Calculations on TiNi2Pb (Fm-3m) with optB88-vdW yield a N(E) within ~0.2 eV of E_F of 0.675 states/eV per atom and a mean carrier speed at the Fermi energy of 3.221 10⁵ m/s.